First-principles data

PBEsol predicts that hexagonal BaAl2Fe2O7 in P63/m (pressurized to 4.5 GPa) (remark: doubtful: the gap is so narrow that the bands may be inverted) has a harmonic average of the effective mass of holes over crystal directions of 1.908 m0. PBEsol predicts that triclinic GaSe2 in P1 ([100] axis strained uniaxially by +0.8%) has a harmonic average of the effective mass of holes over crystal directions of 1.973 m0, a ΔE vs. the undeformed cell of 0.269 meV/atom and a σ_uniaxial (tensile > 0) of 0.584 GPa.